Calculated properties

NiCoO3 (P-1)
functional: r²SCAN+U
largest atomic moment: 1.61 μB
magnetisation: 0.00 T
lead of parallel spins over the best other order: -18.5 meV per magnetic atom

Li3Ag4Fe2Cr3O16 (Cm)
functional: r²SCAN+U
remark: the magnetic order is undecided
largest atomic moment: 3.76 μB
magnetisation: 0.04 T
lead of parallel spins over the best other order: -152.2 meV per magnetic atom

Fe₄Co₃Al (Im3̄m)
functional: r²SCAN
largest atomic moment: 2.95 μB
magnetisation: 2.09 T
size of the spin polarisation at Fermi level: 71 %
lead of parallel spins over the best other order: 158 meV per magnetic atom

MnGe₃O₈ (Cmmm)
functional: r²SCAN
largest atomic moment: 2.48 μB
magnetisation: 0.00 T
lead of parallel spins over the best other order: -5 meV per magnetic atom

ε-iron monosilicide
functional: r²SCAN
remark: the magnetic order is undecided
largest atomic moment: 1.50 μB
magnetisation: 0.00 T
size of the spin polarisation at Fermi level: 0.00 %
lead of parallel spins over the best other order: -1.9 meV per magnetic atom
experimental value: FeSi (phase not stated): saturation moment per atom = 0.1 μB (5 K, disordered alloy, per Fe atom, magnetisation measurements)

Co4B6O13 (I-43m)
functional: r²SCAN+U
largest atomic moment: 2.52 μB
magnetisation: 0.00 T
lead of parallel spins over the best other order: -13 meV per magnetic atom

YCo₂Si₂ (C2/m)
functional: r²SCAN
remark: the magnetic order is undecided
largest atomic moment: 0.64 μB
magnetisation: 0.00 T
size of the spin polarisation at Fermi level: 0.00 %
lead of parallel spins over the best other order: -4 meV per magnetic atom

CaV₄O₁₀ (Pmm2)
functional: r²SCAN+U
largest atomic moment: 0.69 μB
magnetisation: 0.00 T
lead of parallel spins over the best other order: -23 meV per magnetic atom

Sm₅Ir₂O₁₂ (I4₁/a)
functional: r²SCAN
remark: 4f moments left out
largest atomic moment: 0.83 μB
magnetisation: 0.14 T

Ni₆VO₈ (Fm3̄m)
functional: r²SCAN+U
remark: the magnetic order is undecided
largest atomic moment: 1.67 μB
magnetisation: 0.08 T

ScZrV₂O₆ (R3)
functional: r²SCAN
largest atomic moment: 1.83 μB
magnetisation: 0.00 T
lead of parallel spins over the best other order: -4 meV per magnetic atom

Y₃MnNi₈ (R3m)
functional: r²SCAN
largest atomic moment: 4.12 μB
magnetisation: 0.37 T
size of the spin polarisation at Fermi level: 47 %
lead of parallel spins over the best other order: 17 meV per magnetic atom

GdLu3O6 (Ia-3)
functional: r²SCAN
remark: the magnetic order is undecided
largest atomic moment: 6.85 μB
magnetisation: 0.57 T
lead of parallel spins over the best other order: 0.0 meV per magnetic atom

Li4Mn2As3 (Imm2)
functional: r²SCAN
largest atomic moment: 4.13 μB
magnetisation: 0.64 T
size of the spin polarisation at Fermi level: 100 %
lead of parallel spins over the best other order: 29 meV per magnetic atom

LaLuV2O6 (Pmn21)
functional: r²SCAN+U
largest atomic moment: 1.45 μB
magnetisation: 0.00 T
lead of parallel spins over the best other order: -31 meV per magnetic atom

HgTaSe₂ (P6̄m2)
functional: r²SCAN+rVV10
remark: the magnetic order is undecided
largest atomic moment: 0.35 μB
magnetisation: 0.09 T
size of the spin polarisation at Fermi level: 28 %
lead of parallel spins over the best other order: 2 meV per magnetic atom

Ti₆Fe₇ (I4/mmm)
functional: r²SCAN
remark: the magnetic order is undecided
largest atomic moment: 2.48 μB
magnetisation: 0.26 T
size of the spin polarisation at Fermi level: 12 %
lead of parallel spins over the best other order: 0.5 meV per magnetic atom

Ni₅O₆ (C2/m)
functional: r²SCAN+U
largest atomic moment: 1.66 μB
magnetisation: 0.44 T
size of the spin polarisation at Fermi level: 100 %

Ba₃TiTe₅ (Imm2)
functional: r²SCAN+rVV10
largest atomic moment: 0.99 μB
magnetisation: 0.02 T
lead of parallel spins over the best other order: 20 meV per magnetic atom

MgBeTi₂V₂O₈ (Cmc2₁)
functional: r²SCAN+U
largest atomic moment: 1.81 μB
magnetisation: 0.00 T
lead of parallel spins over the best other order: -8 meV per magnetic atom

WO2 (P21/c)
functional: r²SCAN+U
largest atomic moment: 0.62 μB
magnetisation: 0.00 T

NaCa₃Mn₄Sn₄ (P4mm)
functional: r²SCAN
largest atomic moment: 4.13 μB
magnetisation: 0.00 T
size of the spin polarisation at Fermi level: 0.00 %
lead of parallel spins over the best other order: -136 meV per magnetic atom

Fe₄CoGa₂ (R3̄m)
functional: r²SCAN
largest atomic moment: 2.69 μB
magnetisation: 1.57 T
size of the spin polarisation at Fermi level: 43 %
lead of parallel spins over the best other order: 81 meV per magnetic atom

V₃Fe₅CuGe (R3m)
functional: r²SCAN
remark: the magnetic order is undecided
largest atomic moment: 2.63 μB
magnetisation: 0.71 T
size of the spin polarisation at Fermi level: 23 %